DFT results

trigonal In₂Ga₄O₉ in P-3c1 by DFT (r2SCAN) => wavenumber ν̃ of the most intense IR line 446 cm-1, highest infrared intensity among the vibrational modes 3184 km/mol, ΣI_IR 10765 km/mol, highest polar LO phonon frequency 665 cm-1